Simulation summary

compound  space group  system  method  result
Hg<sub>2</sub>AuInTe<sub>4</sub>  I-42m  (001) surface plane  r2SCAN+rVV10  surface formation energy 0.24 J m⁻²
BaCo2NbN3  Cm  -  DFT-r2SCAN  ρ 6.63 g cm⁻³; energy relative to the most stable decomposition products 99 meV atom⁻¹; cohesion energy 5.27 eV/atom; density of states at the Fermi level 0.13 per eV per atom
Y<sub>2</sub>Rh<sub>3</sub>AuHg<sub>2</sub>  Pmmm  -  a learned potential, at 300 K with vibrations, on a structure that the potential relaxed and DFT didn't  vibrationally corrected equilibrium volume at 300 K (machine learning interatomic potential) 18.09 Å³/atom
GeV<sub>2</sub>S<sub>7</sub>  P1  -  r2SCAN+rVV10  ΔH<sub>f</sub> -0.71 eV/atom